Within DD-RSH-CAM, a vanadium vacancy defect in LiO5TeV (space group P212121, No. 19) is found to have a (−/3−) transition level above the valence band of 3.19 eV, a (−/3−) transition level below the conduction band of 2.05 eV, a (3−/5−) transition level above the valence band of 3.86 eV and a (3−/5−) transition level below the conduction band of 1.38 eV.